DFT results

[DFT-PBEsol] HfTiC2 (R-3m): total magnetic moment per atom = 0.00 μ_B/atom
[r2SCAN+U] ZnMo2O4 (C2/m): total magnetic moment per atom = 0.00 μ_B/atom
[DFT (r2SCAN)] Y3Pt2Ge3 (Cmcm): total magnetic moment per atom = 0.00 μ_B/atom
[DFT (r2SCAN)] HoPt8 (I4/mmm) (remark: 4f moments left out): total magnetic moment per atom = 0.00 μ_B/atom
[HSEsol] Ag5ZnBeAl5Te12 (C2): total magnetic moment per atom = 0.00 μ_B/atom
[r2SCAN+rVV10] Cs4Ta2S11 (Pca21): total magnetic moment per atom = 0.00 μ_B/atom
[DFT (r2SCAN)] InAlF6 (R-3): total magnetic moment per atom = 0.00 μ_B/atom
[DFT (r2SCAN)] CsSc12Se15 (P-62m): total magnetic moment per atom = 0.00 μ_B/atom
[DFT (r2SCAN)] Y2Fe3Si5 (P4/mnc): total magnetic moment per atom = 0.00 μ_B/atom
[DFT (r2SCAN)] CaBeO2 (Cmcm): total magnetic moment per atom = 0.00 μ_B/atom
[DFT (r2SCAN)] ZrNi2Si2 (I4/mmm): total magnetic moment per atom = 0.00 μ_B/atom
[DFT (r2SCAN)] Sc3Ni7B2 (Cmmm): total magnetic moment per atom = 0.00 μ_B/atom
[DFT (r2SCAN)] Fe3Pt5Si (P4/mmm): total magnetic moment per atom = 1.20 μ_B/atom
[DFT (r2SCAN)] CaRuAl2 (Cmcm): total magnetic moment per atom = 0.00 μ_B/atom
[DFT (r2SCAN)] Al2GeSiAs2O12 (Cmm2): total magnetic moment per atom = 0.00 μ_B/atom
[DFT (r2SCAN)] Pr3Fe2Sb6 (P2/c) (remark: 4f moments left out): total magnetic moment per atom = 0.00 μ_B/atom
[r2SCAN+rVV10] GaGe3 (I-42d): total magnetic moment per atom = 0.00 μ_B/atom
[r2SCAN+rVV10] AgSbSe (Pnma): total magnetic moment per atom = 0.00 μ_B/atom
[r2SCAN+D4] LuTe3 (P-1): total magnetic moment per atom = 0.00 μ_B/atom
[DFT (r2SCAN)] K4SnO (F-43m) (remark: the magnetic order is undecided): total magnetic moment per atom = 0.08 μ_B/atom
[DFT (r2SCAN)] BaCaZnGa2GeO8 (Pc): total magnetic moment per atom = 0.00 μ_B/atom
[DFT (r2SCAN)] Ge6N7 (P6/m): total magnetic moment per atom = 0.00 μ_B/atom
[DFT (r2SCAN)] Pr3SmPd2Sn2O14 (C2/m) (remark: 4f moments left out): total magnetic moment per atom = 0.00 μ_B/atom
[r2SCAN+rVV10] TaOI2 (C2/m): total magnetic moment per atom = 0.00 μ_B/atom